Crystal	Space group	Case	measured	Method	Remark	Result
Ni7Ge	Fm-3m	-	-	DFT-PBEsol	-	lowest optical phonon frequency at Γ (imaginary shown as negative) 123.3 cm⁻¹
trigonal PtAuNi₂Si₂	P3m1	-	-	PET-OMat-S (machine-learned potential)	without LO-TO splitting	top zone-centre optical mode 373 cm⁻¹
PbZn3Se4	P-43m	-	-	optB88-vdW	-	E_form -0.55 eV/atom
Nb4N2SnS	P-6m2	-	-	PET-OMat-S (machine-learned potential)	-	V/N 14.9 Å3/atom
rhombohedral thallium hexafluoroarsenate	R3̄	(112̄0) biaxial strain, ε = +1.5%	-	GW (G0W0@PBEsol)	-	computed lowest direct bandgap 8.888 eV
rhombohedral NbWCuAl₃	R3m	-	-	LAK	doubtful: it includes the strain energy of another functional's geometry	E_form -0.32 eV/atom
Ba2LuNbO6	Fm-3m	-	-	DFT-PBEsol	without LO-TO splitting	top zone-centre optical mode 802 cm⁻¹
tetragonal YPt₅Al₂	I4/mmm	-	-	hybrid DFT (HSE06)	-	compression modulus 189 GPa
monoclinic Ga2S3	Cc	+2.4% biaxial strain in the (001) plane	-	DFT (r2SCAN)	-	strain energy Es 5.229 meV per atom; mean in-plane stress (negative in compression) 1.480 GPa
rhombohedral silver aluminum selenide	R3̄m	-	AgAlSe2 (chalcopyrite, I-42d): refractive index 2.47	DFT-PBEsol	-	lowest optical phonon frequency at Γ (imaginary shown as negative) 50.34 cm⁻¹; mean high-frequency relative permittivity 8.235; isotropically averaged refractive index n(λ → ∞) 2.870
tetragonal Sc₂HfAu	P4/mmm	at the lattice parameters of Sc₂HfCu	-	DFT-PBEsol	-	nearest-neighbor distance averaged over all atoms 2.915 angstrom; mean Au-site bond distance (CN = 12) 2.953 angstrom
Ga2B2As3Sb	R3m	-	-	WC	doubtful: the gap is so narrow that the bands may be crossed or inverted	computed band gap 0.03 eV